Relaxed structures from a DFT study of Pt(CH3)3Cp adsorbed on Si-terminated PtSi(011) (axes b < a < c) precovered with 3.8 N(CH3)2 per nm²

They can include metastable forms and reference structures, such as a clean host or a free molecule. Learned potentials proposed many of the starting structures, and made any amorphous part.

A slab (C20H50N6Pt49Si48), relaxed in rev-vdW-DF2 with the first 48 atoms held:
173
Lattice="13.2958 0 0 -5.9615 11.8844 0 0 0 30" pbc="T T F"
Si 6.135 1.099 6
Si 12.101 1.52 6
Si 1.321 4.07 6
Si 7.286 4.491 6
Si -3.494 7.041 6
Si 2.472 7.462 6
Si 4.988 10.012 6
Si -2.342 10.433 6
Pt 3.877 0.831 6.859
Pt 8.06 2.352 6.859
Pt -0.938 3.802 6.859
Pt 3.245 5.323 6.859
Pt 7.544 6.773 6.859
Pt -1.569 8.294 6.859
Pt 2.729 9.744 6.859
Pt 6.912 11.265 6.859
Pt 10.164 0.376 7.21
Pt 1.167 1.826 7.21
Pt 5.35 3.347 7.21
Pt 9.648 4.797 7.21
Pt 0.535 6.318 7.21
Pt 4.834 7.768 7.21
Pt -4.279 9.289 7.21
Pt 0.019 10.739 7.21
Si 7.906 0.108 8.069
Si 10.422 2.658 8.069
Si 3.091 3.079 8.069
Si 5.607 5.629 8.069
Si -1.723 6.051 8.069
Si 0.793 8.601 8.069
Si 6.758 9.022 8.069
Si -4.021 11.572 8.069
Si 4.608 0.151 9.099
Si 7.124 2.701 9.099
Si -0.206 3.122 9.099
Si 2.31 5.672 9.099
Si 8.275 6.093 9.099
Si -2.505 8.643 9.099
Si 3.461 9.065 9.099
Si 5.977 11.615 9.099
Pt 0.567 0.984 9.958
Pt 4.866 2.433 9.958
Pt 9.049 3.955 9.958
Pt 0.051 5.405 9.958
Pt 4.234 6.926 9.958
Pt 8.533 8.376 9.958
Pt -0.58 9.897 9.958
Pt 3.719 11.347 9.958
Pt 6.935 0.473 10.221
Pt 11.179 1.951 10.294
Pt 2.121 3.44 10.276
Pt 6.367 4.932 10.264
Pt -2.689 6.411 10.286
Pt 1.542 7.891 10.258
Pt 5.789 9.381 10.262
Pt -3.272 10.86 10.256
Si 1.721 10.204 11.049
Si 2.84 1.292 11.075
Si 8.939 1.634 11.078
Si -1.96 4.265 11.086
Si 4.119 4.619 11.067
Si 6.52 7.241 11.088
Si -0.7 7.584 11.11
Si 7.78 10.556 11.085
Si -0.456 1.2 12.314
Si 5.505 1.629 12.264
Si 8.043 4.159 12.284
Si 0.699 4.587 12.298
Si 3.22 7.115 12.296
Si 9.177 7.549 12.304
Si -1.638 10.081 12.277
Si 4.357 10.538 12.31
Pt 0.361 11.296 12.898
Pt 5.702 3.921 13.022
Pt 3.568 0.398 13.143
Pt 7.822 1.87 13.143
Pt 1.537 2.374 13.103
Pt 9.999 5.338 13.094
Pt 0.874 6.885 13.055
Pt 5.182 8.323 13.055
Pt 2.412 9.305 13.146
Pt -3.963 9.851 13.051
Pt 10.49 0.929 13.16
Pt -1.234 3.383 13.178
Pt 3.009 4.84 13.156
Pt 7.233 6.349 13.179
Pt -1.813 7.821 13.23
Pt 6.662 10.808 13.173
Si 1.321 0.121 14.129
Si 3.829 2.711 14.119
Si 4.982 6.033 14.134
Si 7.405 8.655 14.14
Si 0.155 9.089 14.074
Si 2.522 11.579 14.14
Si 9.806 3.095 14.15
Si -1.058 5.68 14.17
H 6.245 2.089 15.552
H 2.751 6.846 15.626
H -0.27 11.85 15.726
N 4.193 2.529 15.808
H 0.263 3.768 15.758
H 8.667 5.05 15.832
N 4.698 6.088 15.842
H 9.219 7.302 15.81
N 1.215 0.175 15.855
H -0.449 1.452 15.86
N 9.589 3.171 15.868
N -0.847 5.542 15.886
N 7.55 8.572 15.864
C 0.199 9.663 15.994
C 1.952 11.375 16.038
H 5.99 9.958 16.128
H -3.153 10.708 16.097
H 10.479 1.291 16.199
C 0.449 11.149 16.151
C 5.546 2.424 16.334
H 6.647 5.493 16.333
H -1.831 7.354 16.285
H 2.226 2.989 16.367
C 3.53 6.738 16.395
H -0.767 9.31 16.413
H 8.238 0.418 16.532
C -0.01 4.531 16.5
C 8.65 7.904 16.533
C 0.219 0.947 16.573
C 9.059 4.326 16.559
H 5.911 3.395 16.706
C 1.429 9.137 16.684
C 6.72 9.392 16.728
C 2.398 10.122 16.743
C -3.69 11.481 16.67
C 10.146 2.175 16.764
C 3.234 2.983 16.799
C 5.76 5.921 16.814
C -1.239 6.589 16.808
H 3.787 7.742 16.781
H 0.921 4.975 16.906
H 3.011 0.35 16.989
H 1.571 8.1 16.976
H -3.951 8.63 16.998
H 3.466 4.008 17.145
H 3.411 9.957 17.114
H 12.893 0.303 17.225
H 0.684 1.714 17.217
H 5.576 1.7 17.168
H 8.245 4.03 17.25
H 9.842 4.829 17.157
H 3.111 6.151 17.237
H 11.016 2.58 17.317
H -0.538 4.036 17.337
H 6.043 6.883 17.273
H -0.359 7.073 17.274
H 8.287 7.233 17.335
H 7.33 10.111 17.299
H 9.398 1.86 17.516
H 6.165 8.779 17.464
H 5.437 5.25 17.632
H -1.853 6.179 17.634
H -4.111 11.013 17.578
H 3.236 2.32 17.684
Pt 0.53 10.464 18.28
H 7.289 1.019 18.804
H 4.633 0.372 18.88
H -1.98 10.584 18.866
C -1.142 11.221 19.196
C 7.474 0.063 19.314
H 2.578 11.688 19.291
H -0.008 8.376 19.877
H 1.747 8.729 19.931
C 0.743 9.181 19.944
H 7.119 0.112 20.35
H -1.074 11.177 20.292
H 0.602 9.708 20.898

A slab (C20H50N6Pt49Si48), relaxed in rev-vdW-DF2 with the first 48 atoms held:
173
Lattice="13.2958 0 0 -5.9615 11.8844 0 0 0 30" pbc="T T F"
Si 6.135 1.099 6
Si 12.101 1.52 6
Si 1.321 4.07 6
Si 7.286 4.491 6
Si -3.494 7.041 6
Si 2.472 7.462 6
Si 4.988 10.012 6
Si -2.342 10.433 6
Pt 3.877 0.831 6.859
Pt 8.06 2.352 6.859
Pt -0.938 3.802 6.859
Pt 3.245 5.323 6.859
Pt 7.544 6.773 6.859
Pt -1.569 8.294 6.859
Pt 2.729 9.744 6.859
Pt 6.912 11.265 6.859
Pt 10.164 0.376 7.21
Pt 1.167 1.826 7.21
Pt 5.35 3.347 7.21
Pt 9.648 4.797 7.21
Pt 0.535 6.318 7.21
Pt 4.834 7.768 7.21
Pt -4.279 9.289 7.21
Pt 0.019 10.739 7.21
Si 7.906 0.108 8.069
Si 10.422 2.658 8.069
Si 3.091 3.079 8.069
Si 5.607 5.629 8.069
Si -1.723 6.051 8.069
Si 0.793 8.601 8.069
Si 6.758 9.022 8.069
Si -4.021 11.572 8.069
Si 4.608 0.151 9.099
Si 7.124 2.701 9.099
Si -0.206 3.122 9.099
Si 2.31 5.672 9.099
Si 8.275 6.093 9.099
Si -2.505 8.643 9.099
Si 3.461 9.065 9.099
Si 5.977 11.615 9.099
Pt 0.567 0.984 9.958
Pt 4.866 2.433 9.958
Pt 9.049 3.955 9.958
Pt 0.051 5.405 9.958
Pt 4.234 6.926 9.958
Pt 8.533 8.376 9.958
Pt -0.58 9.897 9.958
Pt 3.719 11.347 9.958
Pt 6.943 0.461 10.247
Pt 6.358 4.927 10.243
Pt 11.182 1.956 10.264
Pt 2.124 3.45 10.273
Pt -2.686 6.411 10.29
Pt 1.556 7.901 10.27
Pt 5.791 9.386 10.267
Pt -3.276 10.871 10.293
Si 2.854 1.3 11.063
Si 8.946 1.623 11.083
Si -1.959 4.265 11.089
Si 4.125 4.62 11.111
Si 6.501 7.239 11.085
Si -0.692 7.595 11.073
Si 1.706 10.211 11.113
Si 7.778 10.558 11.098
Si -0.463 1.212 12.289
Si 5.513 1.626 12.28
Si 8.063 4.175 12.296
Si 0.713 4.589 12.283
Si 3.234 7.145 12.284
Si 9.19 7.578 12.301
Si -1.614 10.114 12.286
Si 4.369 10.549 12.292
Pt 1.531 2.386 13.043
Pt 5.721 3.926 13.026
Pt 0.886 6.88 13.035
Pt 0.367 11.304 13.024
Pt 10.506 0.971 13.098
Pt 7.814 1.869 13.141
Pt 10.03 5.366 13.13
Pt 7.245 6.347 13.145
Pt 5.206 8.35 13.085
Pt -3.959 9.876 13.135
Pt 3.568 0.418 13.155
Pt -1.235 3.398 13.177
Pt 3.027 4.851 13.217
Pt -1.797 7.846 13.168
Pt 2.428 9.319 13.206
Pt 6.671 10.829 13.184
Si 3.768 2.699 14.146
Si 9.793 3.119 14.122
Si 4.968 6.089 14.103
Si 7.436 8.679 14.135
Si 0.172 9.021 14.13
Si 2.634 11.607 14.128
Si 1.313 0.198 14.159
Si -0.99 5.726 14.159
H 4.628 0.5 15.718
H 0.422 2.436 15.684
H 8.012 4.681 15.709
H 1.412 5.791 15.692
N 4.061 2.526 15.844
N 9.428 3.122 15.816
H -3.716 7.736 15.75
N 7.568 8.36 15.832
N -0.011 9.138 15.843
H -2.087 9.458 15.768
N 1.094 0.445 15.856
N -0.677 5.581 15.854
H 10.719 1.505 16.197
H 2.038 8.841 16.232
H 5.549 8.842 16.188
H 3.531 4.513 16.304
H 10.579 5.393 16.317
H -4.189 10.399 16.317
C 4.706 1.352 16.409
C 8.329 3.879 16.392
C 0.663 1.693 16.458
C 0.643 5.614 16.457
C 8.739 7.775 16.458
C -1.27 9.429 16.503
H 5.784 1.53 16.605
H 7.451 3.231 16.587
C 9.881 2.04 16.668
C 4.068 3.664 16.748
C 6.385 8.321 16.674
C 1.144 9.27 16.711
C -1.742 5.383 16.819
H 8.531 6.744 16.801
C -4.583 11.287 16.825
H 9.073 1.307 16.867
H 6.064 7.279 16.885
H 5.098 3.996 16.988
H 0.867 4.659 16.971
H 1.359 10.328 16.958
H -1.235 10.405 17.023
H 3.81 10.826 17.044
H -0.236 1.538 17.085
H 1.461 2.11 17.102
H 0.705 6.425 17.207
H -1.635 4.417 17.349
H 9.047 8.364 17.344
H -1.506 8.653 17.258
H 4.229 1.077 17.368
H 8.637 4.329 17.356
H -5.49 10.993 17.386
H 10.216 2.441 17.645
H -1.725 6.19 17.578
H 6.591 8.817 17.641
H -3.827 11.639 17.554
H 3.57 3.394 17.698
H 0.96 8.735 17.662
C 4.21 10.603 18.033
H 7.401 0.467 18.297
H 11.611 0.397 18.371
H 3.168 8.681 18.593
C 5.186 11.366 18.727
C 3.861 9.476 18.853
C 7.302 0.071 19.319
H 0.694 11.066 19.308
H 9.088 2.18 19.791
H 6.846 0.841 19.955
C 4.637 9.556 20.046
C 5.456 10.721 19.983
Pt 3.225 11.429 20.006
C 9.284 1.512 20.642
H 6.17 11.047 20.734
H 4.594 8.857 20.878
H 10.295 1.698 21.031
H 8.553 1.718 21.435
H 1.82 10.026 21.731
C 2.246 11.038 21.785
H 1.437 11.756 21.972
H 2.972 11.091 22.609

A slab (C20H50N6Pt49Si48), relaxed in rev-vdW-DF2 with the first 48 atoms held:
173
Lattice="13.2958 0 0 -5.9615 11.8844 0 0 0 30" pbc="T T F"
Si 6.135 1.099 6
Si 12.101 1.52 6
Si 1.321 4.07 6
Si 7.286 4.491 6
Si -3.494 7.041 6
Si 2.472 7.462 6
Si 4.988 10.012 6
Si -2.342 10.433 6
Pt 3.877 0.831 6.859
Pt 8.06 2.352 6.859
Pt -0.938 3.802 6.859
Pt 3.245 5.323 6.859
Pt 7.544 6.773 6.859
Pt -1.569 8.294 6.859
Pt 2.729 9.744 6.859
Pt 6.912 11.265 6.859
Pt 10.164 0.376 7.21
Pt 1.167 1.826 7.21
Pt 5.35 3.347 7.21
Pt 9.648 4.797 7.21
Pt 0.535 6.318 7.21
Pt 4.834 7.768 7.21
Pt -4.279 9.289 7.21
Pt 0.019 10.739 7.21
Si 7.906 0.108 8.069
Si 10.422 2.658 8.069
Si 3.091 3.079 8.069
Si 5.607 5.629 8.069
Si -1.723 6.051 8.069
Si 0.793 8.601 8.069
Si 6.758 9.022 8.069
Si -4.021 11.572 8.069
Si 4.608 0.151 9.099
Si 7.124 2.701 9.099
Si -0.206 3.122 9.099
Si 2.31 5.672 9.099
Si 8.275 6.093 9.099
Si -2.505 8.643 9.099
Si 3.461 9.065 9.099
Si 5.977 11.615 9.099
Pt 0.567 0.984 9.958
Pt 4.866 2.433 9.958
Pt 9.049 3.955 9.958
Pt 0.051 5.405 9.958
Pt 4.234 6.926 9.958
Pt 8.533 8.376 9.958
Pt -0.58 9.897 9.958
Pt 3.719 11.347 9.958
Pt 6.937 0.467 10.268
Pt 11.172 1.953 10.252
Pt 2.128 3.44 10.265
Pt 6.365 4.927 10.262
Pt -2.691 6.408 10.269
Pt 1.555 7.902 10.276
Pt 5.791 9.383 10.278
Pt -3.264 10.872 10.268
Si 2.856 1.297 11.086
Si 8.935 1.638 11.113
Si -1.982 4.262 11.091
Si 4.126 4.615 11.085
Si 6.515 7.239 11.076
Si -0.691 7.589 11.062
Si 1.709 10.21 11.091
Si 7.788 10.558 11.081
Si -0.441 1.186 12.29
Si 5.51 1.607 12.306
Si 8.052 4.157 12.279
Si 0.723 4.587 12.275
Si 3.243 7.135 12.303
Si 9.182 7.566 12.289
Si -1.604 10.109 12.288
Si 4.365 10.517 12.295
Pt 10.517 0.941 13.033
Pt 5.7 3.903 13.047
Pt 1.524 2.391 13.058
Pt 10.022 5.368 13.112
Pt 7.257 6.334 13.132
Pt 0.909 6.896 13.058
Pt -1.802 7.823 13.143
Pt 5.205 8.31 13.099
Pt -3.944 9.867 13.053
Pt 0.365 11.29 13.062
Pt 3.549 0.412 13.181
Pt 7.818 1.876 13.214
Pt -1.251 3.366 13.164
Pt 3.024 4.854 13.175
Pt 2.422 9.33 13.197
Pt 6.672 10.789 13.168
Si 1.285 0.149 14.142
Si 3.779 2.715 14.139
Si 9.754 3.108 14.128
Si -0.99 5.681 14.062
Si 5.034 6.053 14.138
Si 7.467 8.66 14.135
Si 0.162 9.016 14.137
Si 2.594 11.618 14.152
H -3.638 7.56 15.582
H -2.143 9.81 15.581
H 12.32 1.038 15.678
N 1.004 0.325 15.848
H 5.573 1.235 15.753
H 3.282 7.404 15.81
N 7.778 8.476 15.832
N -0.197 9.05 15.838
H 3.913 9.753 15.787
N 3.948 2.567 15.857
N 4.914 6.107 15.863
N 2.784 11.521 15.876
H 0.181 3.271 16.024
H 6.496 4.743 16.106
C -0.434 5.45 16.129
H 0.537 5.953 16.056
H 7.801 1.484 16.237
H 2.382 3.912 16.239
C 8.867 7.663 16.339
C -1.36 9.747 16.349
C -0.299 0.598 16.427
C -0.506 4.016 16.421
H 1.726 8.438 16.419
H 5.927 9.3 16.359
H -3.013 11.662 16.387
C 4.983 1.781 16.503
C 3.814 6.771 16.534
C 3.704 10.578 16.483
H 8.527 6.644 16.609
C 8.442 0.756 16.749
C 5.75 5.277 16.713
H -1.095 10.771 16.675
H 4.659 11.07 16.742
C 2.945 3.118 16.75
C 6.768 8.777 16.827
C -4.028 11.619 16.795
H 6.563 11.563 16.814
C -1.519 6.041 16.916
C 0.82 8.874 16.855
C -1.761 3.744 17.029
H 3.09 6.05 16.96
H -1.725 7.105 16.973
H -4.271 10.563 17.021
H 9.365 1.285 17.068
H 2.225 2.352 17.093
H 5.671 2.42 17.09
H 4.547 1.042 17.201
H 11.106 2.761 17.204
H -3.994 8.131 17.244
H -1.777 9.221 17.231
H -0.194 1.298 17.277
H 5.153 4.533 17.263
C -2.388 5 17.339
H 6.382 7.863 17.308
H 1.089 9.84 17.323
H 4.173 7.412 17.362
H 3.283 10.155 17.414
H 6.285 5.889 17.464
H 3.42 3.557 17.647
H 7.185 9.422 17.626
H 1.918 0.299 17.746
H 7.926 0.403 17.663
H 0.453 8.2 17.654
H 9.924 5.124 17.787
Pt -0.586 4.751 18.715
H 2.028 5.043 18.829
H 1.221 6.618 19.169
H 0.971 2.7 19.355
C 1.223 5.54 19.387
H -0.753 2.343 19.723
C 0.043 3.099 19.79
H -1.23 6.777 20.297
C -1.325 5.688 20.407
H -2.386 5.412 20.493
H 1.374 5.384 20.463
H 0.218 3.357 20.843
H -0.785 5.366 21.307

A slab (C20H50N6Pt49Si48), relaxed in rev-vdW-DF2 with the first 48 atoms held:
173
Lattice="13.2958 0 0 -5.9615 11.8844 0 0 0 30" pbc="T T F"
Si 6.135 1.099 6
Si 12.101 1.52 6
Si 1.321 4.07 6
Si 7.286 4.491 6
Si -3.494 7.041 6
Si 2.472 7.462 6
Si 4.988 10.012 6
Si -2.342 10.433 6
Pt 3.877 0.831 6.859
Pt 8.06 2.352 6.859
Pt -0.938 3.802 6.859
Pt 3.245 5.323 6.859
Pt 7.544 6.773 6.859
Pt -1.569 8.294 6.859
Pt 2.729 9.744 6.859
Pt 6.912 11.265 6.859
Pt 10.164 0.376 7.21
Pt 1.167 1.826 7.21
Pt 5.35 3.347 7.21
Pt 9.648 4.797 7.21
Pt 0.535 6.318 7.21
Pt 4.834 7.768 7.21
Pt -4.279 9.289 7.21
Pt 0.019 10.739 7.21
Si 7.906 0.108 8.069
Si 10.422 2.658 8.069
Si 3.091 3.079 8.069
Si 5.607 5.629 8.069
Si -1.723 6.051 8.069
Si 0.793 8.601 8.069
Si 6.758 9.022 8.069
Si -4.021 11.572 8.069
Si 4.608 0.151 9.099
Si 7.124 2.701 9.099
Si -0.206 3.122 9.099
Si 2.31 5.672 9.099
Si 8.275 6.093 9.099
Si -2.505 8.643 9.099
Si 3.461 9.065 9.099
Si 5.977 11.615 9.099
Pt 0.567 0.984 9.958
Pt 4.866 2.433 9.958
Pt 9.049 3.955 9.958
Pt 0.051 5.405 9.958
Pt 4.234 6.926 9.958
Pt 8.533 8.376 9.958
Pt -0.58 9.897 9.958
Pt 3.719 11.347 9.958
Pt 6.935 0.473 10.222
Pt 11.179 1.951 10.295
Pt 2.121 3.44 10.275
Pt 6.367 4.931 10.264
Pt -2.689 6.41 10.285
Pt 1.542 7.891 10.258
Pt 5.789 9.381 10.262
Pt -3.272 10.86 10.257
Si 1.721 10.204 11.049
Si 2.84 1.292 11.076
Si 8.938 1.634 11.079
Si -1.96 4.265 11.085
Si 4.118 4.619 11.067
Si 6.52 7.241 11.087
Si -0.7 7.584 11.109
Si 7.78 10.556 11.085
Si -0.459 1.2 12.314
Si 5.504 1.628 12.265
Si 8.041 4.158 12.284
Si 0.698 4.587 12.298
Si 3.218 7.115 12.296
Si 9.175 7.549 12.303
Si -1.64 10.082 12.276
Si 4.355 10.539 12.31
Pt 0.36 11.296 12.898
Pt 5.7 3.92 13.024
Pt 3.566 0.399 13.145
Pt 7.82 1.87 13.145
Pt 1.535 2.374 13.101
Pt 9.997 5.337 13.093
Pt 0.873 6.885 13.055
Pt 5.181 8.323 13.054
Pt 2.412 9.306 13.147
Pt -3.965 9.851 13.053
Pt 10.488 0.93 13.162
Pt -1.236 3.384 13.178
Pt 3.008 4.84 13.155
Pt 7.232 6.349 13.178
Pt -1.814 7.821 13.227
Pt 6.661 10.808 13.172
Si 1.318 0.122 14.129
Si 3.825 2.711 14.12
Si 4.981 6.034 14.133
Si 7.403 8.655 14.139
Si 0.153 9.088 14.071
Si 2.519 11.579 14.143
Si 9.805 3.096 14.152
Si -1.061 5.681 14.17
H 6.233 2.088 15.565
H 2.757 6.857 15.627
H -0.277 11.844 15.727
N 4.181 2.532 15.81
H 0.241 3.763 15.766
H 8.684 5.064 15.834
N 4.699 6.088 15.841
H 9.224 7.315 15.81
N 1.205 0.178 15.854
H -0.465 1.447 15.85
N 9.59 3.176 15.87
N -0.855 5.545 15.886
N 7.544 8.569 15.864
C 0.196 9.657 15.991
C 1.946 11.372 16.042
H 5.963 9.93 16.128
H -3.145 10.734 16.102
H 10.461 1.288 16.201
C 0.443 11.144 16.151
C 5.529 2.414 16.346
H 6.639 5.466 16.329
H -1.83 7.363 16.278
H 2.213 3.002 16.357
C 3.535 6.745 16.395
H -0.769 9.302 16.409
H 8.229 0.415 16.537
C -0.033 4.527 16.507
C 8.651 7.912 16.533
C 0.203 0.947 16.567
C 9.062 4.332 16.561
H 5.894 3.377 16.736
C 1.426 9.132 16.682
C 6.707 9.383 16.727
C 2.393 10.119 16.745
C -3.703 11.49 16.677
C 10.129 2.172 16.766
C 3.218 2.993 16.795
C 5.76 5.909 16.81
C -1.246 6.595 16.805
H 3.798 7.747 16.781
H 0.898 4.962 16.924
H 2.98 0.367 17.018
H 1.569 8.094 16.971
H -3.957 8.644 16.997
H 3.453 4.018 17.139
H 3.406 9.955 17.117
H 12.878 0.303 17.219
H 0.663 1.719 17.21
H 5.55 1.677 17.169
H 8.239 4.039 17.242
H 9.843 4.825 17.171
H 3.112 6.16 17.237
H 10.996 2.567 17.331
H -0.574 4.035 17.338
H 6.059 6.867 17.266
H -0.366 7.074 17.277
H 8.294 7.238 17.334
H 7.308 10.118 17.287
H 9.371 1.859 17.509
H 6.169 8.765 17.473
H 5.43 5.245 17.631
H -1.868 6.19 17.627
H -4.129 11.002 17.573
H 3.213 2.333 17.681
Pt 0.52 10.45 18.279
H 7.272 1.004 18.818
H 4.611 0.344 18.881
H -1.993 10.553 18.851
C -1.161 11.191 19.192
C 7.453 0.046 19.326
H 2.559 11.674 19.312
H 0.007 8.335 19.852
H 1.752 8.734 19.938
C 0.736 9.159 19.937
H -1.099 11.139 20.287
H 7.09 0.091 20.359
H 0.565 9.676 20.893

A slab (C20H50N6Pt49Si48), relaxed in rev-vdW-DF2 with the first 48 atoms held:
173
Lattice="13.2958 0 0 -5.9615 11.8844 0 0 0 30" pbc="T T F"
Si 6.135 1.099 6
Si 12.101 1.52 6
Si 1.321 4.07 6
Si 7.286 4.491 6
Si -3.494 7.041 6
Si 2.472 7.462 6
Si 4.988 10.012 6
Si -2.342 10.433 6
Pt 3.877 0.831 6.859
Pt 8.06 2.352 6.859
Pt -0.938 3.802 6.859
Pt 3.245 5.323 6.859
Pt 7.544 6.773 6.859
Pt -1.569 8.294 6.859
Pt 2.729 9.744 6.859
Pt 6.912 11.265 6.859
Pt 10.164 0.376 7.21
Pt 1.167 1.826 7.21
Pt 5.35 3.347 7.21
Pt 9.648 4.797 7.21
Pt 0.535 6.318 7.21
Pt 4.834 7.768 7.21
Pt -4.279 9.289 7.21
Pt 0.019 10.739 7.21
Si 7.906 0.108 8.069
Si 10.422 2.658 8.069
Si 3.091 3.079 8.069
Si 5.607 5.629 8.069
Si -1.723 6.051 8.069
Si 0.793 8.601 8.069
Si 6.758 9.022 8.069
Si -4.021 11.572 8.069
Si 4.608 0.151 9.099
Si 7.124 2.701 9.099
Si -0.206 3.122 9.099
Si 2.31 5.672 9.099
Si 8.275 6.093 9.099
Si -2.505 8.643 9.099
Si 3.461 9.065 9.099
Si 5.977 11.615 9.099
Pt 0.567 0.984 9.958
Pt 4.866 2.433 9.958
Pt 9.049 3.955 9.958
Pt 0.051 5.405 9.958
Pt 4.234 6.926 9.958
Pt 8.533 8.376 9.958
Pt -0.58 9.897 9.958
Pt 3.719 11.347 9.958
Pt 2.121 3.433 10.242
Pt 6.937 0.473 10.259
Pt 11.176 1.956 10.278
Pt 6.36 4.929 10.267
Pt -2.691 6.414 10.266
Pt 1.549 7.903 10.268
Pt 5.793 9.386 10.269
Pt -3.27 10.872 10.269
Si 2.847 1.297 11.108
Si 8.934 1.644 11.083
Si -1.967 4.27 11.087
Si 4.117 4.602 11.081
Si 6.523 7.241 11.103
Si -0.696 7.591 11.071
Si 1.706 10.217 11.083
Si 7.788 10.548 11.104
Si -0.482 1.202 12.299
Si 5.499 1.643 12.279
Si 8.025 4.193 12.293
Si 0.678 4.606 12.297
Si 3.196 7.159 12.276
Si 9.176 7.586 12.276
Si -1.609 10.127 12.29
Si 4.354 10.558 12.306
Pt 1.503 2.406 13.014
Pt 5.178 8.341 13.039
Pt 0.366 11.311 13.039
Pt 10.473 0.957 13.11
Pt 7.799 1.914 13.142
Pt 5.688 3.958 13.097
Pt 10.01 5.369 13.059
Pt 0.864 6.903 13.061
Pt -1.814 7.843 13.141
Pt -3.93 9.877 13.09
Pt 3.562 0.422 13.216
Pt -1.262 3.388 13.176
Pt 2.997 4.868 13.153
Pt 7.257 6.372 13.2
Pt 2.411 9.341 13.175
Pt 6.676 10.799 13.203
Si 1.311 0.125 14.148
Si 3.777 2.707 14.089
Si 9.769 3.155 14.143
Si -1.035 5.72 14.137
Si 4.983 6.115 14.11
Si 0.153 9.068 14.124
Si 7.469 8.637 14.17
Si 2.58 11.667 14.152
H -1.888 10.311 15.615
H 1.154 4.809 15.72
H 8.001 4.823 15.663
H 3.922 8.187 15.726
H 12.303 0.31 15.782
N 9.465 3.313 15.84
N -0.807 5.572 15.846
N 4.669 6.225 15.804
N -0.136 9.167 15.823
N 1.107 0.304 15.868
N 2.641 11.566 15.879
H 6.676 0.522 16.041
H 4.511 10.599 15.954
H 5.168 4.212 16.18
H -2.774 6.214 16.199
H 1.478 7.889 16.243
H 3.173 0.401 16.295
H 10.698 1.673 16.266
C -0.181 0.711 16.406
H -0.282 1.815 16.431
C 8.393 4.115 16.406
C -1.334 9.761 16.389
C 0.347 4.935 16.457
C 4.348 7.482 16.454
C 3.693 10.901 16.625
C 7.453 0.076 16.68
C 2.213 0.721 16.721
C 4.901 5.128 16.727
H 2.248 1.824 16.844
C 10.107 2.429 16.794
H 7.558 3.475 16.752
C -1.903 5.841 16.759
C 0.674 8.422 16.769
H -2.009 8.992 16.809
H 0.09 3.937 16.863
H 5.244 7.951 16.904
H 8.068 10.076 16.969
H 3.313 9.997 17.136
H -1.079 10.463 17.204
H 1.053 11.096 17.204
H 8.757 4.695 17.275
H -2.205 4.932 17.306
H 3.994 4.924 17.328
H 0.736 5.546 17.293
H 3.61 7.312 17.26
H 9.172 7.634 17.303
H 0.067 7.682 17.315
H 12.994 0.333 17.437
H 7.74 0.82 17.448
H 9.36 1.915 17.42
H 5.727 5.371 17.423
H 4.111 11.569 17.403
H 10.781 2.984 17.477
H -1.619 6.601 17.513
H 1.131 9.092 17.523
H 2.099 0.266 17.723
C 7.757 9.33 17.699
C 8.331 8.027 17.869
C 6.675 9.436 18.629
H 6.033 10.305 18.762
C 7.619 7.344 18.889
H -2.471 10.469 19.138
H 7.818 6.337 19.247
C 6.583 8.221 19.37
H -2.129 8.729 19.414
C -2.645 9.616 19.809
Pt 8.619 9.222 19.891
H 5.848 7.989 20.136
H -4.884 11.84 20.077
H -2.241 9.852 20.802
C -4.805 11.053 20.842
H 7.591 11.063 21.474
H -3.924 11.25 21.466
H -3.55 7.593 21.644
C 9.053 8.438 21.76
H 8.116 8.088 22.214
H -3.785 9.19 22.416
